First-principles data

Task: estimate the r2SCAN result for RuSbO4 in I41md (at 300 K).
Answer: phonon frequency below which 50% of the heat is carried for a grain size of 100 nm 127 cm-1 and phonon frequency below which 90% of the heat is carried for a grain size of 100 nm 261 cm-1

Task: estimate the r2SCAN result for α-NdB3O6 (T/K = 600).
Answer: phonon frequency below which 50% of the heat is carried for a grain size of 100 nm 147 cm-1 and phonon frequency below which 90% of the heat is carried for a grain size of 100 nm 833 cm-1

Task: estimate the r2SCAN+U result for NiFe2(PO4)2 in P2_1/c (T/K = 600).
Answer: phonon frequency below which 50% of the heat is carried for a grain size of 100 nm 76 cm-1 and phonon frequency below which 90% of the heat is carried for a grain size of 100 nm 190 cm-1

Q: What does r2SCAN give for Cu2FeSnS4 in P-42m (T/K = 300)?
A: The phonon frequency below which 50% of the heat is carried for a grain size of 100 nm is 53 cm-1 and the phonon frequency below which 90% of the heat is carried for a grain size of 100 nm is 95 cm-1.

Q: What does r2SCAN+rVV10 give for Ba3SnO in Imma (T/K = 300)?
A: The phonon frequency below which 50% of the heat is carried for a grain size of 100 nm is 58 cm-1 and the phonon frequency below which 90% of the heat is carried for a grain size of 100 nm is 237 cm-1.

Q: What does r2SCAN give for RhAsS in Pca2_1 (T/K = 300)?
A: The phonon frequency below which 50% of the heat is carried for a grain size of 100 nm is 107 cm-1 and the phonon frequency below which 90% of the heat is carried for a grain size of 100 nm is 190 cm-1.

Q: What does r2SCAN give for Na3AlF6 in P2_1/c (T/K = 300)?
A: The phonon frequency below which 50% of the heat is carried for a grain size of 100 nm is 58 cm-1 and the phonon frequency below which 90% of the heat is carried for a grain size of 100 nm is 270 cm-1.

Q: What does r2SCAN+U give for Ni2TiO4 in Fd-3m (T/K = 300)?
A: The phonon frequency below which 50% of the heat is carried for a grain size of 100 nm is 116 cm-1 and the phonon frequency below which 90% of the heat is carried for a grain size of 100 nm is 254 cm-1.

Task: estimate the r2SCAN result for ZrTi2O6 in Cm (T/K = 300).
Answer: phonon frequency below which 50% of the heat is carried for a grain size of 100 nm 102 cm-1 and phonon frequency below which 90% of the heat is carried for a grain size of 100 nm 440 cm-1

Q: What does r2SCAN give for ordered Sr3.5Ca0.5PtO6 in R32 (T/K = 300)?
A: The phonon frequency below which 50% of the heat is carried for a grain size of 100 nm is 73 cm-1 and the phonon frequency below which 90% of the heat is carried for a grain size of 100 nm is 153 cm-1.

Q: What does r2SCAN+rVV10 give for BaIn2Se2S2 in Cccm (T/K = 600)?
A: The phonon frequency below which 50% of the heat is carried for a grain size of 100 nm is 35 cm-1 and the phonon frequency below which 90% of the heat is carried for a grain size of 100 nm is 108 cm-1.

Task: estimate the r2SCAN result for Cu4O(PO4)2 in Pnma (T/K = 300).
Answer: phonon frequency below which 50% of the heat is carried for a grain size of 100 nm 45 cm-1 and phonon frequency below which 90% of the heat is carried for a grain size of 100 nm 267 cm-1